## Σ9(111)/(1̄1̄5)[11̄0] asymmetric tilt grain boundary of fcc gold
DFT (r2SCAN) results
remark: not checked against measurements
work of cleaving the perfect crystal on the boundary's planes: 1.98 J/m²